Simulation summary

Crystal & Method & Remark & E_F − E_v at the interface [eV] \\
\hline
cubic LaPd₃ (100)/cubic PbS (100) contact & r²SCAN+rVV10 with HSE06 band edges & this method failed a lab check: a barrier's change between two metals on one substrate & 0.17 \\